Calculated properties

gas-phase reaction RuF3 → RuF2 + F
functional: CCSD(T)//PBE0-D3(BJ)
remark: not checked against measurements; spin-orbit coupling is treated only roughly
BDE at 298 K: 300.2 kJ/mol